First-principles data

| Compound | Space group | Case | Functional | Result | measured |
|---|---|---|---|---|---|
| ferroelectric lithium metatantalate | R3c, #161 | - | HSE06 | calculated lowest direct band-gap energy E_dir 5.392 eV | smallest direct gap 4.9 eV (298 K) |
| W2Se3S | Cm, #8 | two-dimensional (2D) nanosheet, 1 monolayer | PBE+D3(BJ) | harmonic mean of the directional hole effective masses 0.452 m_e | - |